Calculated properties

With rev-vdW-DF2, we obtain for the band of the O-H stretch of hydrogen-bonded OH bonded to three Hf (one mode per cell) at the reacting site after the step N-H* + HfCl4 → N-HfCl3* + HCl on aminated m-HfO2(001) carrying 3.8 μ2-NH2 and 3.8 μ2-OH per nm² (simulation cell of 1.1 nm²) (remark: such values missed their lab check in r2SCAN+rVV10; the product may have lower forms) a wave number (harmonic) of 3370 cm-1.

Calculations on the band of the up-and-down vibration of H bonded to three Rh (mixed with the in-plane vibration of H bonded to three Rh; 3 modes per cell) at the reacting site before the step SiH3* → SiH2* + H* (earlier: SiH4 dissociates at its bond to H) on bare (111)-oriented Rh (simulation cell of 1.0 nm²) with PBEsol (remark: such values missed their lab check in r2SCAN+rVV10; two H had left the Si atom beforehand, which the equation doesn't show) yield a harmonic vibrational frequency (intensity-weighted average) of 1228 cm-1.

With PBEsol, we obtain for the band of the rock of CH3 bonded to C (mixed with the twist of CH2 bonded to C and Ir; twist of CH2 bonded to C and Zn; the highest in wavenumber of 3 such; 2 modes per cell) at the reacting site after the step ZnEt2 → ZnEt* + Et* on bare (111)-oriented Ir (simulation cell of 1.0 nm²) (remark: such values missed their lab check in r2SCAN+rVV10; the product may have lower forms) a harmonic vibrational frequency (intensity-weighted average) of 1178 cm-1.

Calculations on the band of the bend of SeH bonded to Hf (mixed with the torsion of OH bonded to Si; one mode per cell) at the reacting site after the step O-HfCl3* + H2Se → O-HfCl2(SeH)* + HCl (earlier: HfCl4 binds at O-H and loses Cl as HCl) on hydroxylated (101) face of α-cristobalite SiO2 with 4.9 OH nm⁻² present as single silanols (simulation cell of 1.6 nm²) with r²SCAN+rVV10 (remark: such values missed their lab check in r2SCAN+rVV10; the product may have lower forms; less sure, as it couples to atoms that were held) yield a wave number (harmonic) of 563 cm-1 and a harmonic vibrational frequency upon H-to-D isotopic substitution of 400 cm-1.

Calculations on the band of the bend of NH bonded to two Si (the higher in wavenumber of 2 such; one mode per cell) at the reacting site before the step N-MoF5* + N2H4 → N-MoF4(NHNH2)* + HF (earlier: MoF6 binds at N-H and loses F as HF; one surface proton had also moved) on β-Si3N4(0001) with 6.0 NH2/nm² and 6.0 NH/nm² (simulation cell of 1.5 nm²) with r²SCAN+rVV10 (remark: such values missed their lab check in r2SCAN+rVV10) yield a wave number (harmonic) of 1227 cm-1 and a harmonic vibrational frequency upon H-to-D isotopic substitution of 1026 cm-1.

Calculations on the band of the Hf-Cl stretch of Cl bonded to Hf (the lower in wavenumber of 2 such; one mode per cell) at the reacting site after the step HfCl4 → HfCl3* + Cl* on bare (110) surface of InAs (simulation cell of 1.6 nm²) with rev-vdW-DF2 (remark: the product may have lower forms) yield a wave number (harmonic) of 345 cm-1.

Calculations on the band of the O-H stretch of weakly hydrogen-bonded OH bonded to two Al (the highest in wavenumber of 3 such; 2 modes per cell) at the reacting site after the step Ru(dmbd)(CO)3 → Ru(dmbd)(CO)2* + CO (dmbd = 2,3-dimethylbutadiene) on α-Al2O3(0001) (hydroxylated, bridging OH: 15.3 nm⁻²) (simulation cell of 1.4 nm²) with rev-vdW-DF2 (remark: such values missed their lab check in r2SCAN+rVV10; the product may have lower forms) yield a harmonic vibrational frequency (intensity-weighted average) of 3728 cm-1.

Calculations on an oxygen dopant on an arsenic site in zinc-blende AlAs (charge -1, Cs symmetry, local vibrational mode: the 3rd highest of 8, mostly of atoms other than the defect's O, in a phonon gap) with HSE06 at r²SCAN's lattice (remark: its lab check passed, but had no case like this) yield a harmonic mode frequency ω (64-site supercell, Brillouin zone sampled at one point) of 295 cm-1.